Formula & Space group & Theory & zz component of the Ra electric-field-gradient tensor in its principal axis system [×10²¹ V/m²] & η of the EFG at Ra & zz component of the Al electric-field-gradient tensor in its principal axis system [×10²¹ V/m²] & η of the EFG at Al & Magnitude of C$_Q$(Al) [MHz] & Highest nuclear quadrupole resonance frequency of aluminum [MHz] \\
\hline
RaAl2As2O7 & R32 & r2SCAN & 6.90 & 0.00 & -1.65 & 0.00 & 5.83 & 1.75 \\